- ZrVC2 in R-3m, -3.6% uniaxial strain along [11-20]: DFT-PBE cell length c 15.48 angstrom, calculated density 6.433 g/cm^3, mean nearest-neighbour (NN) spacing 2.153 angstrom, shortest C nearest-neighbour distance 2.110 angstrom, longest center-to-vertex distance in the C coordination polyhedron 2.307 angstrom, ⟨ε⊥⟩ 0.836 %
- vacancy-ordered double perovskite cesium titanium(IV) chloride, at 3 GPa: PET-OMat-S+D3(BJ) (machine-learned potential) frequency of the lowest Γ-point optical mode (negative values denote imaginary frequencies) 64.53 cm-1
- ScInN2 in No. 156: DFT-PBE C33 162.4 GPa, C44 47.09 GPa
- Cs2SnGeCl6 in No. 6: MS2 electron effective mass m* 2.16 m_e
- Ba2ZrTiO6 in P4/mmm, -1% biaxial strain in the (001) plane: SevenNet-0 (machine-learned potential) strain energy 2.850 meV atom⁻¹, average in-plane stress (tensile positive) -3.264 GPa
- scandium orthotantalate (ScTaO4) in No. 7: DFT-PBEsol mean atomic volume 10.7 Å^3/atom
- NbWSi4 in No. 38: DFT-PBE electronic density of states near the Fermi level (within about 0.2 eV) 0.606 states/eV per atom
- delta′-niobium(III) nitride in No. 194, -3% biaxial strain in the (10-10) plane, other dimensions held: DFT-PBEsol (remark: without LO-TO splitting) maximum zone-center phonon frequency (no LO-TO splitting) 735 cm-1